DFT results

amorphous InGaZnO4, Ga atom (bonded to 5 O at 1.86 to 2.11 Å), defect-free, melt-quenched sample 1
functional: HSE06 on r²SCAN geometries
remark: such values missed their lab check; a learned potential made the glass
NQCC C_Q for Ga-71: -27.8 MHz

amorphous Ga2O3, Ga atom (with a share of the trapped electrons; neighbours O at 1.91, 1.93 and 1.95 Å; nearest metal Ga at 2.45 Å; 1.14 Å from the defect) at an O vacancy holding one H (charge -1; as H on metal; the missing O was bonded to 3 Ga; nearest metals Ga at 1.1 Å, Ga at 1.6 Å, Ga at 2.5 Å, Ga at 3.1 Å and Ga at 3.4 Å)
functional: DFT-r2SCAN
remark: such values missed their lab check; a learned potential made the glass; metals trap two of the electrons, and in HSE06 such forms are almost never as stable as charge +1
NQCC C_Q for Ga-71: -15.6 MHz
electric field gradient asymmetry parameter: 0.63

amorphous In-Ga oxide (In:Ga = 1:1), Ga atom (bonded to 4 O at 1.84 to 1.85 Å), defect-free, quenched sample 4
functional: HSE06 on r²SCAN geometries
remark: such values missed their lab check; a learned potential made the glass
NQCC C_Q for Ga-71: -9.8 MHz

amorphous In-Ga-Zn oxide (In:Ga:Zn = 1:3:2), Ga atom (bonded to 4 O; 3.91 Å from the defect) at interstitial H (charge -1; as a hydroxyl; nearest metals Zn at 2.5 Å, In at 2.7 Å, Ga at 2.8 Å, In at 2.8 Å and In at 3.0 Å)
functional: LAK on r²SCAN geometries
remark: such values missed their lab check; a learned potential made the glass; metals trap two of the electrons, and in HSE06 such forms are almost never as stable as charge +1; includes a lasting rearrangement of the glass
NQCC C_Q for Ga-71: 26.3 MHz

amorphous In-Ga-O with In:Ga = 3:1, Ga atom (bonded to 5 O; 3.44 Å from the defect) at an O vacancy (charge +2; the missing O was bonded to 1 In and 2 Ga; nearest metals Ga at 2.1 Å, In at 2.3 Å, Ga at 2.8 Å, In at 3.4 Å and Ga at 3.4 Å)
functional: HSE06 on r²SCAN geometries
remark: such values missed their lab check; a learned potential made the glass; includes a lasting rearrangement of the glass
NQCC C_Q for Ga-71: 15.3 MHz

amorphous InGaZnO_x (In/Ga/Zn molar ratio 1/1/2), Ga atom (bonded to 4 O at 1.81 to 1.88 Å), defect-free, melt-quenched sample 3
functional: DFT-r2SCAN
remark: such values missed their lab check; a learned potential made the glass
NQCC C_Q for Ga-71: 16.4 MHz
electric field gradient asymmetry parameter: 0.76

amorphous Ga-Zn oxide (Ga:Zn = 5:1), Ga atom (bonded to 4 O; 3.69 Å from the defect) at an O vacancy holding two H (charge 0; as two H on metals; the missing O was bonded to 3 Ga; nearest metals Ga at 1.6 Å, Ga at 2.0 Å, Ga at 2.1 Å, Ga at 3.5 Å and Ga at 3.5 Å)
functional: DFT-r2SCAN
remark: such values missed their lab check; a learned potential made the glass
NQCC C_Q for Ga-71: 27.5 MHz
electric field gradient asymmetry parameter: 0.35

amorphous Ga-Zn oxide (Ga:Zn = 1:1), Ga atom (bonded to 4 O at 1.81 to 1.91 Å), defect-free, quenched sample 2
functional: r²SCAN with semicore states
remark: such values missed their lab check; a learned potential made the glass
NQCC C_Q for Ga-71: 17.6 MHz

amorphous InGaZnO_x (In/Ga/Zn molar ratio 4/2/3), Ga atom (bonded to 4 O; 2.83 Å from the defect) at interstitial H (charge -1; as H on metal; nearest metals Ga at 1.8 Å, In at 1.8 Å, Zn at 2.5 Å, In at 2.8 Å and Ga at 2.8 Å)
functional: DFT-r2SCAN
remark: such values missed their lab check; a learned potential made the glass; usually not the lowest form at this charge
NQCC C_Q for Ga-71: 14.5 MHz
electric field gradient asymmetry parameter: 0.81

amorphous InGaZnO_x (In/Ga/Zn molar ratio 3/1/2), Ga atom (bonded to 5 O at 1.87 to 2.07 Å), defect-free, melt-quenched sample 4
functional: LAK on r²SCAN geometries
remark: such values missed their lab check; a learned potential made the glass
NQCC C_Q for Ga-71: -13.1 MHz

amorphous In-Ga-O with In:Ga = 1:5, Ga atom (bonded to 4 O; 3.18 Å from the defect) at interstitial H (charge -1; as H on metal; nearest metals Ga at 1.6 Å, In at 2.5 Å, Ga at 3.0 Å, Ga at 3.2 Å and Ga at 3.5 Å)
functional: HSE06 on r²SCAN geometries
remark: such values missed their lab check; a learned potential made the glass; usually not the lowest form at this charge
NQCC C_Q for Ga-71: 12.4 MHz

amorphous InGaZnO_x (In/Ga/Zn molar ratio 2/2/1), Ga atom (bonded to 4 O at 1.81 to 1.89 Å) (the lower in coupling of 2 such), defect-free, melt-quenched sample 6
functional: HSE06 on r²SCAN geometries
remark: such values missed their lab check; a learned potential made the glass
NQCC C_Q for Ga-71: 16.6 MHz

amorphous InGaZnO_x (In/Ga/Zn molar ratio 1/3/6), Ga atom (bonded to 4 O; 3.98 Å from the defect) at an O vacancy (charge 0; the missing O was bonded to 1 Ga and 3 Zn; nearest metals Zn at 1.5 Å, Zn at 1.6 Å, Zn at 1.9 Å, Ga at 2.6 Å and Zn at 3.1 Å)
functional: LAK on r²SCAN geometries
remark: such values missed their lab check; a learned potential made the glass; includes a lasting rearrangement of the glass
NQCC C_Q for Ga-71: -17.6 MHz

amorphous InGaZnO_x (In/Ga/Zn molar ratio 2/1/1), Ga atom (with a share of the trapped electrons; neighbours O at 1.84, 1.96 and 2.04 Å; nearest metal In at 2.66 Å; 1.62 Å from the defect) at an O vacancy holding one H (charge -1; as H on metal; the missing O was bonded to 3 In and 1 Zn; nearest metals Ga at 1.6 Å, In at 1.7 Å, In at 2.4 Å, Zn at 3.0 Å and In at 3.6 Å)
functional: DFT-r2SCAN
remark: such values missed their lab check; a learned potential made the glass; metals trap two of the electrons, and in HSE06 such forms are almost never as stable as charge +1
NQCC C_Q for Ga-71: -25.3 MHz
electric field gradient asymmetry parameter: 0.78

amorphous InGaZnO_x (In/Ga/Zn molar ratio 1/2/1), Ga atom (bonded to 4 O; 3.72 Å from the defect) (the higher in coupling of 2 such) at an O vacancy (charge 0; the missing O was bonded to 3 In and 1 Ga; nearest metals In at 1.3 Å, Ga at 2.0 Å, In at 2.4 Å, In at 2.5 Å and Zn at 3.1 Å)
functional: LAK on r²SCAN geometries
remark: such values missed their lab check; a learned potential made the glass
NQCC C_Q for Ga-71: 19.8 MHz

amorphous In-Ga-O with In:Ga = 1:2, Ga atom (bonded to 4 O; 3.98 Å from the defect) at an O vacancy (charge 0; the missing O was bonded to 4 Ga; nearest metals Ga at 1.8 Å, Ga at 2.1 Å, Ga at 2.3 Å, Ga at 2.3 Å and Ga at 3.2 Å)
functional: DFT-r2SCAN
remark: such values missed their lab check; a learned potential made the glass
NQCC C_Q for Ga-71: -12.2 MHz
electric field gradient asymmetry parameter: 0.73

amorphous InGaZnO_x (In/Ga/Zn molar ratio 1/1/4), Ga atom (bonded to 4 O; 3.82 Å from the defect) at an O vacancy (charge 0; the missing O was bonded to 2 In and 2 Zn; nearest metals In at 1.8 Å, In at 2.2 Å, Zn at 2.4 Å, Zn at 3.0 Å and Zn at 3.4 Å)
functional: LAK on r²SCAN geometries
remark: such values missed their lab check; a learned potential made the glass; it may ionize in a larger cell
NQCC C_Q for Ga-71: -10.4 MHz